DFT results

Task: estimate the ωB97M-V/SMD//B3LYP-D4 with no outer waters result for the aqueous [TiF3(OH)2]²⁻ ion (trigonal-bipyramidal coordination, one unpaired electron).
Answer: intrinsic atomic orbital partial charge on titanium 1.40 e, ⟨q_IAO⟩ of the F ligands -0.71 e, IAO group charge averaged over the hydroxide ligands -0.63 e, charge of the most positive hydrogen atom in the intrinsic atomic orbital basis 0.364 e and spin population on Ti 0.95